First-principles data

With r2SCAN, we obtain for a Ru substitutional on Rh in HfIrRhSc (space group F-43m) (1-in-8 replacement) a mean density of states in a window of roughly ±0.4 eV centred on E<sub>F</sub> of 0.582 states/eV per atom.
With HSE06, we obtain for Cs<sub>2</sub>H<sub>5</sub>N (space group Cm) a cell volume per atom of 21 Å³/atom.
With r²SCAN+SOC, we obtain for a P substitutional on S (next to 5 Cd and 1 Sn) in Cd<sub>3</sub>S<sub>4</sub>Sn (space group P4/mmm) (1-in-16 replacement) (remark: doubtful: it includes the strain energy of another functional's geometry) a substitution energy E<sub>sub</sub> of 1.4 eV.
Calculations on a (10-10)-oriented CoF<sub>6</sub>Pt surface (space group R-3) (film thickness 4.3 Å) with r²SCAN+rVV10 (remark: doubtful: it includes the strain energy of another functional's geometry) yield a specific surface energy of 0.8 J/m².
Calculations on a (110)-oriented BiCuF<sub>2</sub>S surface (space group Cmcm) (film thickness 7.3 Å) with r²SCAN+SOC yield an ionisation energy of 5.8 eV.
With r²SCAN+rVV10, we obtain for a neutral Sb vacancy (site 1 of 2) in Sb<sub>2</sub>Se<sub>4</sub>V (space group C2/m) (cell size N<sub>atoms</sub> = 28) a mean radial shift ⟨Δr⟩ of the defect's first neighbours (negative if inward) of 0.055 angstrom and a maximum change in position of a host atom of 0.224 angstrom.
With MACE-MPA-0 (machine-learned potential), we obtain for Ag2Sn2SiGeSe8 (space group C2) a VRH shear modulus G of 3.92 GPa, an E<sub>VRH</sub> of 10.91 GPa, a highest zone-center phonon frequency of the computed cell of 373.1 cm^-1, a Poisson's ratio (Voigt–Reuss–Hill average) of 0.392, a polycrystalline P-wave velocity of 2.143 km s⁻¹ and an aggregate shear-wave velocity V<sub>S</sub> of 0.904 km s⁻¹.
With HSEsol, we obtain for a Zr substitutional on Ti in GaS<sub>8</sub>Ti<sub>2</sub>V<sub>2</sub> (space group Imm2) (1-in-4 replacement) (remark: doubtful: the run may have ended in a false, metastable or unconverged electronic or spin state) a M<sub>tot</sub> per cell of 4 Bohr magnetons and a highest spin moment of any atom of 1.260 Bohr magnetons.
Calculations on a (110)-oriented AlLa<sub>5</sub>Mg<sub>4</sub> surface (space group P4/mmm) (film thickness 8.2 Å) with BEEF-vdW (remark: doubtful: it includes the strain energy of another functional's geometry) yield a specific surface energy of 0.9 J/m².
Calculations on the (100) surface of Cu2SiSe3 (space group Cmc21) (17.2 Å film) with HISS yield an ionisation energy of 5.9 eV.
Calculations on a (100) surface slab of GeMn<sub>5</sub> (≈7 Å thick, Mn → Cu substitution at the outermost Mn sites) with r2SCAN (remark: doubtful) yield a work function of 4.6 eV.
Calculations on a neutral O interstitial in LaCu2Zn10 (space group P-1) (26-atom cell) with BEEF-vdW yield a mean density of states in a window of roughly ±0.4 eV centred on E<sub>F</sub> of 0.331 states/eV per atom.
Calculations on a Nb substitutional on Hg in α-HgS (1-in-12 replacement) with PBEsol+DMFT yield a largest lasting magnetic moment of any d shell in the paramagnetic regime of 1.493 Bohr magnetons and a maximum equal-time d-shell moment of 2.141 Bohr magnetons.
Calculations on a (010)-oriented CaIn<sub>2</sub>Ni<sub>2</sub> surface (space group C2/m) (film thickness 8.0 Å) with HSE06 yield a work function of 3.8 eV.
With r²SCAN+D3(BJ), we obtain for At<sub>3</sub>Sb (space group R-3) (remark: without LO-TO splitting) a highest Γ-point phonon frequency of 149 cm^-1.
Calculations on neutral Ca on the Zn site in Ca<sub>2</sub>Rh<sub>3</sub>Zn (space group R-3m) (cell size N<sub>atoms</sub> = 24) with HSE12s yield a mean density of states in a window of roughly ±0.4 eV centred on E<sub>F</sub> of 0.398 states/eV per atom.
With CAM-B3LYP, we obtain for NbSe<sub>8</sub>VY<sub>2</sub> (space group I-4) (remark: doubtful: it includes the strain energy of another functional's geometry) a mixing energy relative to YVSe<sub>4</sub> and YNbSe<sub>4</sub> in the I41/a structure of 1.784 meV per atom.
With PBEsol+DMFT, we obtain for FeNi<sub>6</sub>Pt<sub>5</sub> (space group Immm) a largest lasting magnetic moment of any d shell in the paramagnetic regime of 2.762 Bohr magnetons and a maximum equal-time d-shell moment of 2.929 Bohr magnetons.
With r²SCAN+rVV10, we obtain for a (001)-oriented Ni<sub>4</sub>P<sub>2</sub>Ta surface (space group P4<sub>2</sub>/mnm) (film thickness 3.5 Å) a mean density of states in a window of roughly ±0.2 eV centred on E<sub>F</sub> of 0.795 states/eV per atom.
Calculations on a (110)-oriented As<sub>2</sub>Mo surface (space group C2/m) (film thickness 12.1 Å) with PET-OMat-S (machine-learned potential) yield a specific surface energy of 1.0 J/m².
Calculations on a neutral Sn vacancy in NiSnZr<sub>4</sub> (space group P4/mcc) (vs. pure elements, 24 atoms/cell) with r²SCAN-L (remark: doubtful: it includes the strain energy of another functional's geometry) yield a defect formation enthalpy ΔH<sub>f</sub> of 1.8 eV.
Calculations on a Bi substitutional on Ni in delta-Al<sub>3</sub>Ni<sub>2</sub> (space group P-3m1) (1-in-12 replacement) with PET-OMat-S (machine-learned potential) yield a substitution energy E<sub>sub</sub> of 4.3 eV.
Calculations on neutral H in an interstitial position in cubic Li<sub>2</sub>S (cell size N<sub>atoms</sub> = 48) with PBEsol yield a M<sub>tot</sub> per cell of 1 Bohr magnetons and a highest spin moment of any atom of 0.259 Bohr magnetons.
Calculations on Hf3Zr2V3N8 (space group R3m) with LDA yield a mean density of states in a window of roughly ±0.4 eV centred on E<sub>F</sub> of 0.549 states/eV per atom.